Computed values

Calculations on Na at the Ni position in tetragonal Ni2B (nickel boride) (I4/mcm) (on 1 of 16 sublattice sites) with DFT-r2SCAN yield a density of states within about 0.4 eV of the Fermi level of 0.576 states/eV per atom. Calculations on a (010)-oriented surface of orthorhombic TaIr5 intermetallic (Cmmm) (d_slab = 17.4 Å) with HSE03 (remark: doubtful: it includes the strain energy of another functional's geometry) yield a surface energy of 2.97 J/m². Calculations on a neutral C vacancy (next to 1 Hf, 3 Nb and 2 W) in HfNb4WC4 (P-1) (30-atom cell, from the pure elements) with r2SCAN+SOC (remark: doubtful: it includes the strain energy of another functional's geometry) yield a formation energy of 1.19 eV. Calculations on tetragonal Cu2MoSe4 (copper molybdenum selenide) (I-42m) with LMBJ yield a computed widest gap near the Fermi level of 1.042 eV and a computed gap between filled and empty levels of 1.042 eV. With r2SCAN+SOC, we obtain for trigonal SrAuSi (strontium gold silicide) (P-3m1) a density of states within about 0.4 eV of the Fermi level of 0.538 states/eV per atom. Calculations on a (11-20)-oriented surface of hexagonal Na2TaVSe4 (sodium tantalum vanadium selenide) (P-6m2) (d_slab = 8.6 Å) with optPBE-vdW yield a work function of 4.29 eV. Calculations on tetragonal CdCu2GeSe4 with TPSSh yield a computed widest gap near the Fermi level of 0.613 eV and a computed gap between filled and empty levels of 0.613 eV. In experiments on it, the band gap is 1.29 eV (stannite, 300 K, indirect). Calculations on a (010)-oriented surface of monoclinic AgGeSiP3 (Cm) (d_slab = 5.6 Å) with DFT-HSE06 yield a density of states within about 0.2 eV of the Fermi level of 0.250 states/eV per atom. Calculations on As substituting for Ge in BaIrGe (P4/nmm) (1 in 16) with DFT-PBEsol yield a substitution energy of -0.37 eV. With DFT-HSE06, we obtain for CaCu3SiGe3O12 (R-3) a density of 6.097 g/cm³, a mean distance to the nearest neighbour of 1.899 Å, a lattice constant a of 10.10 Å, a lattice constant c of 6.190 Å, a mean distance from Ge to its 6 nearest neighbours of 1.893 Å and a mean distance from Si to its 6 nearest neighbours of 1.816 Å. With DFT-HSE06, we obtain for a (10-11)-oriented surface of hexagonal La2O3 (d_slab = 11.8 Å) an electron affinity of 0.97 eV. When La2O3 (P-3m1) is measured, the electron affinity is 1.9 eV. Calculations on Cs2MgCrH6 (P-3m1) with DFT-r2SCAN yield a mean electron effective mass of 1.51 electron masses. With DFT-r2SCAN, we obtain for a neutral Ti-on-Si antisite in TiPd5Si (P4/mmm) (28-atom cell) a density of states within about 0.4 eV of the Fermi level of 0.356 states/eV per atom. With vdW-DF, we obtain for a (11-20)-oriented surface of rhombohedral Cd5S4Se (R-3m) (d_slab = 7.7 Å) an electron affinity of 4.84 eV. Calculations on Sn substituting for Al in TaCo2Al (Fm-3m) (1 in 8) with DFT (LDA) yield a density of states within about 0.4 eV of the Fermi level of 0.836 states/eV per atom, a spin polarisation near the Fermi level of -9.41 %, a net spin moment of the cell of 10.32 μB and a largest spin moment on one atom of 0.643 μB. Calculations on a neutral Ta-site vacancy in trigonal HfZrTa2Te8 (hafnium zirconium tantalum telluride) (P-3m1) (simulation box of 36 atoms) with HSE06+D3(BJ) yield a density of states within about 0.4 eV of the Fermi level of 0.356 states/eV per atom.